Computed values

amorphous InGaZnO₄ with a low mass density of 5.53 g cm⁻³, H atom (neighbours Zn at 1.75 Å (which has 2 O), Zn at 1.77 Å (3 O); nearest O at 2.61 and 2.91 Å) at an O vacancy holding two H (charge +1; as two H on metals; the missing O was bonded to 1 Ga and 2 Zn; nearest metals Zn at 1.8 Å, Ga at 2.2 Å, Zn at 2.5 Å, Zn at 3.3 Å and Ga at 3.7 Å) | DFT-r2SCAN (remark: a learned potential made the glass; the structure isn't a minimum in HSE06; this form is never the stable one in HSE06) | integrated s spin density within the atom's PAW sphere 0.113 electrons